Crystal; Space group; Case; Functional; Remark; Result; experiment
thallium zirconium fluoride (TlZrF7); #14; -; PBEsol; -; "shear modulus G 29 GPa; Young's modulus E 73 GPa"; -
orthorhombic TiLa2O5; -; -; HSE06; -; "calculated direct band gap 5.26 eV; calculated E_gap with SO coupling 5.12 eV"; -
In2P3N7; #113; -; QSGW; -; calculated bandgap 3.90 eV; -
silver(II) disulfate; #15; -; r²SCAN; the magnetic order is undecided; "site magnetic moment (max.) 0.52 Bohr magnetons; saturation magnetization 0.08 T; energy gain of the FM state over the most stable alternative spin configuration 1 meV per magnetic atom"; -
In4SnSe2S6; Cm; -; r2SCAN+rVV10; -; calculated bandgap 0.41 eV; -
Mn11CrSe12; C2/m; -; HSE06; -; "ρ_calc 5.50 g/cm³; energy relative to competing phases 24 meV per atom"; -
Zr2Ge2SbTe; #99; -; r²SCAN; -; "ρ_calc 7.43 g/cm³; energy relative to competing phases 21 meV per atom; cohesive energy E_c 4.74 eV atom⁻¹; DOS at E_F 0.28 per eV per atom"; -
CsH5S2Se; #26; -; HSE06; -; volume 21.9 Å³ per atom; -
SnFe6Rb6Si17O48; #1; -; r2SCAN+U; -; "ρ_calc 3.07 g/cm³; energy relative to competing phases 25 meV per atom"; -
intermetallic HfSn; #63; -; r²SCAN; -; "ρ_calc 10.93 g/cm³; cohesive energy E_c 5.06 eV atom⁻¹; DOS at E_F 0.436 per eV per atom"; -
KCrO2; R-3m; -; r2SCAN+U; -; "shear modulus G 81 GPa; Young's modulus E 201 GPa"; -
aluminum telluride; #9; -; r2SCAN+rVV10; -; ΔH_f -0.53 eV atom⁻¹; Al2Te3 (phase not stated): formation enthalpy = -78 kcal/mol (298 K, combustion microbomb calorimetry)
YCu31O48; R3; -; r2SCAN+U; -; ΔH_f -0.57 eV atom⁻¹; -
lanthanum gadolinium uranium oxide (LaGdUO6); #164; -; r²SCAN; -; "ρ_calc 8.43 g/cm³; energy relative to competing phases 10 meV per atom; cohesive energy E_c 7.05 eV atom⁻¹"; -
yttrium gallium telluride (Y5GaTe5); #12; neutral Te monovacancy (VTe); r2SCAN+rVV10; -; change in total cell magnetization due to one vacancy 0.00 Bohr magnetons; -
lutetium tantalum carbide (LuTa2C3); #71; (001) surface; r²SCAN; -; work function 3.31 eV; -